compound	functional	remark	0 K thermochemical limit for the reaction [eV]
gas-phase dissociative electron attachment e⁻ + SiCl3(NHtBu) → SiCl3⁻ + NHtBu	r2SCAN-D4//ωB97X-D3(BJ)	not checked against measurements	1.43
gas-phase electron-impact dissociative ionization SiCl2(OH)2 + e⁻ → Cl⁺ + SiCl(OH)2 + 2e⁻	B2GP-PLYP-D3(BJ)//ωB97X-D3(BJ)	not checked against measurements	17.73
the gas-phase dissociative electron attachment e⁻ + MgMeCl → MgCl + CH3⁻	CCSD(T)//ωB97X-D3(BJ)	not checked against measurements	2.69
the gas-phase dissociative ionization e⁻ + Ir(O2CH) → Ir + O2CH⁺ (rearranged) + 2 e⁻	CCSD(T)//ωB97X-D3(BJ)	not checked against measurements; a ground state's spin is unsure	10.72
the gas-phase ion-pair formation e⁻ + ZrF3Cl → ZrF3⁺ + Cl⁻ + e⁻	B2GP-PLYP-D3(BJ)//ωB97X-D3(BJ)	not checked against measurements	9.52
dissociative electron ionisation of an isolated Nb(SiH3)Cl4 molecule into NbCl4⁺, neutral SiH3 and 2 outgoing electrons	PBE0-D3(BJ)//ωB97X-D3(BJ)	not checked against measurements	9.16
ZnF⁻ formation by electron attachment to gas-phase ZnF2 with loss of a neutral fluorine atom	PBE0-D3(BJ)//ωB97X-D3(BJ)	not checked against measurements	3.08
dissociative electron attachment to gas-phase RuH2(PF3)4 producing RuH2(PF3)3⁻ and PF3	PBE0-D3(BJ)//ωB97X-D3(BJ)	not checked against measurements	-0.31